Calculated properties

PBE predicts that RuNi3Si8 (Cmmm) has a ΔHf of -0.34 eV/atom.
PBE predicts that ordered RbCsSe1.5S1.5 (Cm, No. 8) has a ΔHf of -0.82 eV/atom.
PBE+D3 gives Rb3Cl2Br (P-6m2, No. 187) (remark: doubtful: it includes the strain energy of another functional's geometry) a ΔHf of -2.03 eV/atom.
As measured, H2CdO2 (P-3m1) has a formation enthalpy of -560.7 kJ/mol (298 K, precipitate). PBE+D2 gives H2CdO2 (P-3m1) (remark: doubtful: it includes the strain energy of another functional's geometry) a ΔHf of -1.07 eV/atom.
PBEsol gives LiLu4ScS8 (F-43m) a ΔHf of -1.94 eV/atom.
PET-MAD-S 1.6 (machine-learned potential) gives AgCu2In (P3m1, No. 156) a ΔHf of 0.06 eV/atom.
r2SCAN gives Mg6PdSb (Amm2, No. 38) a ΔHf of -0.20 eV/atom.
r²SCAN+D3(BJ) gives In3AlGa2S3Se3 (Cm) a ΔHf of -0.72 eV/atom.
LDA predicts that L11 NiCu (R-3m) has a ΔHf of 0.00 eV/atom.
r2SCAN predicts that Ga5BP6 (Cm, No. 8) has a ΔHf of -0.44 eV/atom.
RPBE gives RuRhCo2 (R-3m, No. 166) (remark: doubtful: it includes the strain energy of another functional's geometry) a ΔHf of 0.19 eV/atom.
PBEsol gives ordered Mg0.125Hg0.25Zn0.625Te (P3m1, No. 156) (remark: doubtful: it includes the strain energy of another functional's geometry) a ΔHf of -0.35 eV/atom.
PBE gives CaSnO2 (Pmma, No. 51) (remark: doubtful: it includes the strain energy of another functional's geometry) a ΔHf of -1.95 eV/atom.
optB88-vdW gives TiSeTe (P-6m2) a ΔHf of -0.85 eV/atom.
r2SCAN gives AgBiV4O12 (P-1, No. 2) (remark: doubtful: it includes the strain energy of another functional's geometry) a ΔHf of -2.14 eV/atom.
PBEsol predicts that Mg3In2GeO8 (Cm, No. 8) has a ΔHf of -2.18 eV/atom.
PET-OMat-S (machine-learned potential) predicts that TlGaSSe (P4/mmm) has a ΔHf of -0.24 eV/atom.
Experiment gives PbO (phase not stated) a formation enthalpy of -217.32 kJ/mol (298.15 K). r²SCAN+rVV10 predicts that PbO (Fm-3m, No. 225) (remark: doubtful: it includes the strain energy of another functional's geometry) has a ΔHf of -1.16 eV/atom.
SevenNet-0 (machine-learned potential) gives LaScTa2O8 (Cm, No. 8) a ΔHf of -3.20 eV/atom.
PET-OMAD-S (machine-learned potential) gives Cu2TlInSe4 (I-4) a ΔHf of -0.30 eV/atom.
PET-OMat-S+D3(BJ) (machine-learned potential) gives ordered In0.5Ga0.5S0.5Se0.5 (P-6m2, No. 187) a ΔHf of -0.55 eV/atom.
PET-OMat-S (machine-learned potential) gives Hf3Ge3N8 (R3, No. 146) a ΔHf of -0.72 eV/atom.
PBE predicts that HfGeTi2O8 (Pmm2, No. 25) (remark: doubtful: it includes the strain energy of another functional's geometry) has a ΔHf of -2.66 eV/atom.
PBE predicts that ordered In0.5Ga0.5P0.5As0.5 (Cm, No. 8) has a ΔHf of -0.26 eV/atom.